crystal  symmetry  system  method  result
MnHfO3  R-3  -  r2SCAN+U  overpotential for the oxygen evolution reaction (OER) 0.54 V; free energy change from *OH to *O 1.77 eV; ΔG_OH* 0.93 eV; absolute deviation of ΔG_O − ΔG_OH from 1.6 eV 0.17 eV
Zn2MnFe3O8  C2/m  -  r2SCAN+U  overpotential for the oxygen evolution reaction (OER) 0.60 V; free energy change from *OH to *O 1.76 eV; ΔG_OH* -0.44 eV
Mn2(TeO3)3  P2_12_12_1  -  r2SCAN  overpotential for the oxygen evolution reaction (OER) 1.08 V; free energy change from *OH to *O 1.05 eV; ΔG_OH* 0.91 eV; absolute deviation of ΔG_O − ΔG_OH from 1.6 eV 0.55 eV
Ba6CaNi2W3O18  P-3m1  face: (0 0 1)  r2SCAN+U  overpotential for the oxygen evolution reaction (OER) 0.69 V; free energy change from *OH to *O 1.92 eV; ΔG_OH* 1.00 eV